Computed values

| crystal | system | theory | average high-frequency dielectric constant | static refractive index n(0) averaged over directions |
|---|---|---|---|---|
| cubic SrHfO₃ | -0.8% strain applied along the [110] axis | PBE | 4.362 | 2.088 |